Computed values

r²SCAN+rVV10 gives a Ga atom (bonded to 3 Br) of gaseous gallium tribromide (GaBr3) (isolated molecule) a Ga-Br bond distance of 2.25 Å.